First-principles data

r2SCAN meta-GGA predicts that BaSrAuSi3 (Fmmm, no. 69) has a net magnetic moment μ of 0.00 Bohr magnetons per atom.

r2SCAN meta-GGA gives Pb2Ti3O8 (Cmc21) a net magnetic moment μ of 0.00 Bohr magnetons per atom.

HSE06 hybrid DFT gives CaZn3Se4 (I-42m, no. 121) a net magnetic moment μ of 0.00 Bohr magnetons per atom.

r2SCAN meta-GGA predicts that NbPd7 (C2/m, no. 12) has a net magnetic moment μ of 0.00 Bohr magnetons per atom.

r2SCAN+rVV10 gives Li4Ag4Sn (I4/mmm, no. 139) a net magnetic moment μ of 0.00 Bohr magnetons per atom.

r2SCAN meta-GGA gives monoclinic FeAsO4 (P21/c, no. 14) a net magnetic moment μ of 0.00 Bohr magnetons per atom.

HSE06 hybrid DFT gives CuGaSnSe4 (I-4, no. 82) a net magnetic moment μ of 0.00 Bohr magnetons per atom.

HSE06 hybrid DFT gives Li2CdCl4 (Imma) a net magnetic moment μ of 0.00 Bohr magnetons per atom.

r2SCAN meta-GGA predicts that Li8RhO6 (R-3, no. 148) has a net magnetic moment μ of 0.00 Bohr magnetons per atom.

r2SCAN meta-GGA predicts that PdVO4 (I41md, no. 109) has a net magnetic moment μ of 0.00 Bohr magnetons per atom.

r2SCAN meta-GGA predicts that Y4BiS2 (Cmcm, no. 63) has a net magnetic moment μ of 0.00 Bohr magnetons per atom.

optB86b-vdW gives GeTe2 (P-3m1, no. 164) a net magnetic moment μ of 0.00 Bohr magnetons per atom.